{"formula": "P adsorbed on Ir(111)", "case": "phosphorus coverage of 1.7 nm⁻², most stable position", "xc": "rev-vdW-DF2", "largest displacement of a host atom [Å]": 0.11, "strain energy of the host lattice [eV]": 0.20}
{"formula": "transition state for B diffusion into Mo(110)", "case": "B coverage 1.8 atoms/nm², between the most stable surface site and the most stable subsurface site up to 2.15 Å deep", "xc": "rev-vdW-DF2", "largest displacement of a host atom [Å]": 1.32, "strain energy of the host lattice [eV]": 2.50}